DFT results

When Ge on the Al site (Ge<sub>Al</sub>) in alpha-Al<sub>2</sub>O<sub>3</sub> in R-3c, No. 167 (charge -3, Ge relaxed off the site, no free-carrier scattering, 1e20 defects/cm³, averaged over directions) is calculated with r2SCAN + T-matrix and Boltzmann transport (remark: this method missed its lab check on dopants that give free carriers; the defect's scattering is probably a little low; may not be converged in the phonon mesh), the κ<sub>L</sub> (300 K, boundary MFP 20 nm) is 9.05 W m-1 K-1, the κ<sub>L</sub> (300 K, boundary MFP 100 nm) is 13.0 W m-1 K-1 and the κ<sub>L</sub> (300 K, boundary MFP 1000 nm) is 18.2 W m-1 K-1.